At the r2SCAN-D4/SMD//B3LYP-D4 level, the aqueous cleavage of the Si-Ge bond of SiH2(GeH3)-GeH3 (a cluster model of SiGe) by NH3 (3 further explicit waters, etchant at 1 mol/L, direct path with no adduct) (remark: this method missed its lab check; no saddle was found, so a constrained structure stands in for it) shows a Gibbs energy of the first transition state relative to the separated reactants (Si-N forms and Si-Ge breaks, 25 °C) of 122.7 kJ/mol.

According to PBE0-D3(BJ)/SMD//B3LYP-D4, the aqueous oxidation of the Si-H bond of Si(OH)-H on an edge of a ten-atom cage cut from silicon and capped with H, as on a (100) face (a cluster model of silicon) by H2O2 (stepwise oxidative pathway, 1 M etchant, 3 added explicit waters) (remark: this method missed its lab check; in ωB97M-V/SMD it lies below a neighboring minimum, so is no barrier from that side) has a Gibbs energy of the first transition state relative to the separated reactants (Si-O forms and H transfer, 25 °C) of 68.1 kJ/mol.